[AM05] ScCdGaAl in Pmmm: density of states N(E) averaged over approximately EF ± 0.2 eV = 0.322 states/eV per atom, average Fermi velocity = 7.579 10⁵ m/s
[GGA-PBEsol] scheelite-type zirconium silicate, at a pressure of 5 GPa: computed Eg (direct) = 4.391 eV
[r2SCAN+D3(BJ)] KHBr2 in P63/mmc: computed bandgap energy = 5.29 eV
[HSE06 hybrid DFT] LaNi2As2 in I4/mmm, (001) plane strained biaxially by -1.5%: volume per atom = 16.7 Å³/atom
[r2SCAN meta-GGA] CrNbC2 in Pmm2: density of states N(E) averaged over approximately EF ± 0.2 eV = 0.761 states/eV per atom, average Fermi velocity = 2.659 10⁵ m/s
[PET-OMat-S (machine-learned potential)] ZrNiGeSi in Pmn21: lowest optical phonon frequency at Γ (imaginary shown as negative) = 54.50 cm-1
[GGA-PBEsol] TiRhZn in P4mm: bulk resistivity × MFP, basal plane = 14.38 10⁻¹⁶ Ω m², c-axis resistivity–mean free path product = 188.1 10⁻¹⁶ Ω m², ν (Hill average) = 0.310, longitudinal sound speed in the polycrystalline material = 5.472 km s⁻¹, transverse elastic wave velocity in the polycrystal = 2.872 km s⁻¹, elastic Debye temperature θD = 394.4 K
[DFT-LDA] CsAlTe2 in I4/mcm: harmonic mean of the directional hole effective masses = 0.473 m0
[r2SCAN meta-GGA] MoSi2-type Zr2Pd in I4/mmm: elastic Debye temperature θD = 310.6 K
[MACE-MPA-0 (machine-learned potential)] Ti2Sn2O7 in C2/m: B0 = 41 GPa
[SevenNet-l3i5 (machine-learned potential)] Fe10SiGe in C2/m: B0 = 182 GPa
[PET-OMat-S (machine-learned potential)] W2P in I4/mcm: volume per atom = 14.5 Å³/atom
[HSE06 hybrid DFT] ZnCdP4 in Pc: computed bandgap energy = 2.13 eV
[GGA-PBEsol] LuMoO4I in C2/m: E_form = -2.35 eV/atom
[HISS+SOC] Hg2SeTe in P3m1: volume per atom = 31.4 Å³/atom
[PET-OMat-S (machine-learned potential)] In2SnS in I-42d, uniaxial strain ε = +2.25% along [110] (remark: without LO-TO splitting): highest-frequency Γ mode without LO–TO splitting = 206 cm-1